r2SCAN run on BaRh12P6 (space group R-3m) finished: electric field gradient Vzz at Ba = -2.61 ×10²¹ V/m², quadrupole asymmetry parameter for barium = 0.00, Ba NQCC (absolute value) = 14.9 MHz, highest NQR transition frequency for Ba = 7.44 MHz, electric field gradient Vzz at P = 3.60 ×10²¹ V/m², quadrupole asymmetry parameter for phosphorus = 0.09
r2SCAN run on CsCaPdF6 (space group Imma, #74) finished: electric field gradient Vzz at Cs = -0.63 ×10²¹ V/m², quadrupole asymmetry parameter for cesium = 0.65, Cs NQCC (absolute value) = 0.052 MHz, highest NQR transition frequency for Cs = 0.011 MHz, electric field gradient Vzz at Ca = -5.27 ×10²¹ V/m², quadrupole asymmetry parameter for calcium = 0.47
r2SCAN+rVV10 run on BaYCuTeS2 (space group Cmcm, #63) finished: electric field gradient Vzz at Ba = 4.16 ×10²¹ V/m², quadrupole asymmetry parameter for barium = 0.50, Ba NQCC (absolute value) = 23.7 MHz, highest NQR transition frequency for Ba = 12.3 MHz, electric field gradient Vzz at Y = -3.14 ×10²¹ V/m², quadrupole asymmetry parameter for yttrium = 0.82
r2SCAN+rVV10 run on Cs2CaMgSb2 (space group P-4m2, #115) finished: electric field gradient Vzz at Cs = -1.22 ×10²¹ V/m², quadrupole asymmetry parameter for cesium = 0.53, Cs NQCC (absolute value) = 0.101 MHz, highest NQR transition frequency for Cs = 0.021 MHz, electric field gradient Vzz at Ca = 0.96 ×10²¹ V/m², quadrupole asymmetry parameter for calcium = 0.00
r2SCAN+rVV10 run on NaAgPb2Br6 (space group R3, #146) finished: electric field gradient Vzz at Na = 0.109 ×10²¹ V/m², quadrupole asymmetry parameter for sodium = 0.00, Na NQCC (absolute value) = 0.274 MHz, highest NQR transition frequency for Na = 0.137 MHz, electric field gradient Vzz at Ag = 0.72 ×10²¹ V/m², quadrupole asymmetry parameter for silver = 0.00
r2SCAN+rVV10 run on Tl2OsBr4F2 (space group C2/m, #12) finished: electric field gradient Vzz at F = 12.7 ×10²¹ V/m², quadrupole asymmetry parameter for fluorine = 0.06
r2SCAN run on LaAg3Si2 (space group C2/m, #12) finished: electric field gradient Vzz at La = 0.88 ×10²¹ V/m², quadrupole asymmetry parameter for lanthanum = 0.02, La NQCC (absolute value) = 4.38 MHz, highest NQR transition frequency for La = 0.939 MHz
r2SCAN run on Cs2RbHgH5 (space group I4/mcm, #140) finished: electric field gradient Vzz at Cs = -4.90 ×10²¹ V/m², quadrupole asymmetry parameter for cesium = 0.73, Cs NQCC (absolute value) = 0.406 MHz, highest NQR transition frequency for Cs = 0.082 MHz, electric field gradient Vzz at Rb = -1.96 ×10²¹ V/m², quadrupole asymmetry parameter for rubidium = 0.00